DFT results

r²SCAN+rVV10 run on Ge(100)-(2×1) slab with one OH at the same end of every dimer in a row and one H at the opposite end, surface Ge atom (bonded to 3 Ge, and to O of the adsorbate; 1.6 Å below the adsorbate-free surface's top heavy atom) beside reacted hexafluoroacetylacetone (enol) (turned into C5H3F6O3 (with OH from the slab, on Ge)), coverage 0.78 per nm² (remark: other products may be lower) finished: d_min(Ge–Ge) = 2.45 angstrom, longest Ge–Ge bond length = 2.51 angstrom, d(Ge–O_ads) = 1.84 angstrom